Calculated properties

formula, system, theory, remark, lower limit of log10 of the uptake-rate ratio Cu(111)/SiOCH at 550 °C, "maximum log10 ratio of uptake rates, Cu(111) over SiOCH, at 550 °C (upper bound)"
"bare Cu(111) versus methylated amorphous SiO2 (a model of SiOCH), with 2.8 Si-CH3 and 1.4 OH per nm²", "initial uptake of Si2Cl6 after the inhibitor (dimethylamino)trimethylsilane (100 Pa; a full layer wherever it stays), precursor at 10 Pa", transition-state theory on rev-vdW-DF2//r2SCAN+rVV10 (no better than guessing on published processes), "this method missed its lab check on sticking probabilities; first steps on ideal surfaces, not a film's selectivity; one patch of a glass that a learned potential made; the limits are for a further step that takes 1 s or no time; the slab may have a lower form; this approach missed its lab check on selectivity; uptake on Cu(111) may be too low; uptake on SiOCH may be too low", 3.3, 5.2